Formula & Space group & Case & measured & Theory & Result \\
\hline
Ta$_3$Zr$_2$NbN$_3$ & Cm, no. 8 & (001) biaxial strain, ε = +1.5% & - & LDA & D(E) averaged from about 0.2 eV below to about 0.2 eV above E$_F$ 0.354 states/eV per atom \\
AgCu5Sn2 & Pm & +0.75% uniaxial strain along [100] & - & LDA & a 4.865 Å; cell length b 4.270 Å; cell length c 5.463 Å; theoretical density 9.703 g cm⁻³; mean nearest-neighbour (NN) spacing 2.596 Å; smallest first-neighbour distance of silver 2.623 Å \\
α-cobalt & P6$_3$/mmc, no. 194 & P = 5 GPa & Co (hexagonal, P63/mmc) at ambient pressure: a = 2.51 Å; Co (α, hexagonal, P63/mmc) at ambient pressure: density 8.9 g/cm³ & PBEsol & a 2.442 Å; cell length c 3.942 Å; theoretical density 9.617 g cm⁻³; mean nearest-neighbour (NN) spacing 2.423 Å; smallest first-neighbour distance of cobalt 2.423 Å; largest Co–ligand distance in the first coordination shell 2.442 Å \\
hafnium silicate & Cmmm, no. 65 & - & HfSiO4 (tetragonal, I41/amd): density 7 g/cm³ (298 K) & PBE & a 6.388 Å; cell length b 6.580 Å; cell length c 2.974 Å; theoretical density 7.188 g cm⁻³; mean nearest-neighbour (NN) spacing 1.863 Å \\